First-principles data

At the r2SCAN+rVV10 level, a neutral fluorine vacancy defect (Vac_F) (site 4 of 4) in Ge2OF4 [Cc, #9] (28-atom supercell, elemental reference states) shows a formation enthalpy of 4.4 eV.